{"compound": "rhombohedral Ga13C2(0001) surface", "space_group": "R-3m", "system": "11.9 Å slab", "method": "PBE+D3(BJ)", "remark": "doubtful: it includes the strain energy of another functional's geometry", "surface energy γ [J/m2]": 1.3}
{"compound": "cubic Na3SbS4(001) surface", "space_group": "I-43m", "system": "17.8 Å slab", "method": "LDA", "remark": "doubtful: it includes the strain energy of another functional's geometry", "surface energy γ [J/m2]": 0.4}
{"compound": "W2GeSi", "space_group": "P-6m2", "system": "(11-20) surface, 6.3 Å film", "method": "PBEsol", "surface energy γ [J/m2]": 1.8}
{"compound": "B2 WMo", "space_group": "Pm-3m", "system": "(110) surface, 17.8 Å film", "method": "r2SCAN+rVV10", "remark": "doubtful: it includes the strain energy of another functional's geometry", "surface energy γ [J/m2]": 3.6}
{"compound": "orthorhombic MnP(100) surface", "system": "7.8 Å slab", "method": "PBE", "surface energy γ [J/m2]": 2.4}
{"compound": "orthorhombic HfTiGe2Si2(110) surface", "space_group": "F222", "system": "4.3 Å slab", "method": "LDA", "remark": "doubtful: it includes the strain energy of another functional's geometry", "surface energy γ [J/m2]": 2.1}
{"compound": "orthorhombic Si2C(100) surface", "space_group": "Imm2", "system": "6.5 Å slab", "method": "PBE", "surface energy γ [J/m2]": 1.6}
{"compound": "monoclinic Sc3In2GaN6(100) surface", "space_group": "C2/m", "system": "4.8 Å slab", "method": "PBE", "surface energy γ [J/m2]": 1.8}
{"compound": "rhombohedral ZrSiC2(11-20) surface", "space_group": "R3m", "system": "9.9 Å slab", "method": "PET-MAD-S 1.6 (machine-learned potential)", "surface energy γ [J/m2]": 1.2}
{"compound": "fcc In(001) surface", "system": "9.5 Å slab", "experiment": "In (I4/mmm): mean surface energy 0.674 J/m² (high temperature, near melting point)", "method": "PET-OMAD-S (machine-learned potential)", "surface energy γ [J/m2]": 0.4}
{"compound": "cubic Be3Mn(111) surface", "space_group": "Pm-3m", "system": "7.4 Å slab", "method": "MACE-MPA-0 (machine-learned potential)", "surface energy γ [J/m2]": 2.2}
{"compound": "monoclinic Fe2Ni3(100) surface", "space_group": "C2/m", "system": "10.8 Å slab", "method": "EAM (force field)", "surface energy γ [J/m2]": 1.7}
{"compound": "trigonal PbGe3(11-20) surface", "space_group": "P3m1", "system": "4.2 Å slab", "method": "r2SCAN", "remark": "doubtful: it includes the strain energy of another functional's geometry", "surface energy γ [J/m2]": 0.6}
{"compound": "monoclinic Ta2WMoN4(010) surface", "space_group": "Cm", "system": "7.6 Å slab", "method": "PBEsol", "surface energy γ [J/m2]": 1.4}
{"compound": "W2GeSi3", "space_group": "Amm2", "system": "(010) surface, 6.9 Å film", "method": "PET-MAD-S 1.6 (machine-learned potential)", "surface energy γ [J/m2]": 2.0}
{"compound": "rhombohedral SnGeSe2(11-20) surface", "space_group": "R3m", "system": "8.2 Å slab", "method": "optB88-vdW", "remark": "doubtful: it includes the strain energy of another functional's geometry", "surface energy γ [J/m2]": 0.4}
{"compound": "LaAsO3", "space_group": "P21/m", "system": "(001) surface, 6.1 Å film", "method": "PET-OMat-S (machine-learned potential)", "surface energy γ [J/m2]": 0.4}
{"compound": "hexagonal HfN(10-10) surface", "space_group": "P6_3/mmc", "system": "5.4 Å slab", "method": "r2SCAN", "remark": "doubtful: it includes the strain energy of another functional's geometry", "surface energy γ [J/m2]": 2.1}
{"compound": "rhombohedral CdZnO2(11-20) surface", "space_group": "R3m", "system": "10.0 Å slab", "method": "PBE+D3", "remark": "doubtful: it includes the strain energy of another functional's geometry", "surface energy γ [J/m2]": 0.9}
{"compound": "Cu2InGaO4", "space_group": "P-3m1", "system": "(11-20) surface, 6.4 Å film", "method": "PBE", "surface energy γ [J/m2]": 0.6}
{"compound": "InAlN2", "space_group": "Pna21", "system": "(100) surface, 8.6 Å film", "method": "PET-OMAD-S+D3(BJ) (machine-learned potential)", "surface energy γ [J/m2]": 2.1}
{"compound": "CoNiGeSi", "space_group": "P21", "system": "(100) surface, 9.2 Å film", "method": "PBE", "surface energy γ [J/m2]": 1.1}
{"compound": "tetragonal ZrO2(100) surface", "space_group": "P4_2/nmc", "system": "7.2 Å slab", "experiment": "ZrO2 (tetragonal, P42/nmc): mean surface energy 0.9 J/m² (nanostructure, surface enthalpy, nanocrystalline samples, area from XRD crystallite size, oxide melt solution calorimetry)", "method": "WC", "remark": "doubtful: it includes the strain energy of another functional's geometry", "surface energy γ [J/m2]": 1.2}
{"compound": "rhombohedral Au6Cu(11-20) surface", "space_group": "R-3m", "system": "5.8 Å slab", "method": "PET-MAD-S 1.6 (machine-learned potential)", "surface energy γ [J/m2]": 1.1}
{"compound": "Li4SrN2", "space_group": "I41/amd", "system": "(110) surface, 6.7 Å film", "method": "PBEsol", "surface energy γ [J/m2]": 1.5}
{"compound": "monoclinic Ti2GeSi3(100) surface", "space_group": "C2", "system": "4.2 Å slab", "method": "PBE", "surface energy γ [J/m2]": 1.4}
{"compound": "khatyrkite (Al2Cu)", "system": "(101) surface, 5.7 Å slab", "method": "PBEsol", "remark": "doubtful: it includes the strain energy of another functional's geometry", "surface energy γ [J/m2]": 1.5}
{"compound": "rock-salt LiCl", "space_group": "Fm-3m", "system": "(001) surface, 7.7 Å film", "method": "PBE", "remark": "doubtful: it includes the strain energy of another functional's geometry", "surface energy γ [J/m2]": 0.1}
{"compound": "face-centered cubic Co(111) surface", "system": "10.1 Å slab", "experiment": "Co (Fm-3m): mean surface energy 2.282 J/m² (high temperature, near melting point)", "method": "PET-OMat-S (machine-learned potential)", "surface energy γ [J/m2]": 2.1}
{"compound": "wurtzite CdSe(10-10) surface", "system": "7.5 Å slab", "method": "PBEsol", "surface energy γ [J/m2]": 0.3}
{"compound": "monoclinic Al5PAs3Sb(010) surface", "space_group": "Cm", "system": "4.1 Å slab", "method": "PBEsol", "surface energy γ [J/m2]": 0.6}
{"compound": "Cd2SSe", "space_group": "P4/mmm", "system": "(110) surface, 5.5 Å film", "method": "LDA", "surface energy γ [J/m2]": 0.4}